First-principles data

With r2SCAN+U, we obtain for Cr2Ti3Sn(PO4)6 (P1, #1) a Cr-projected spin moment magnitude from a calculation with spin-orbit coupling of 3.23 μB.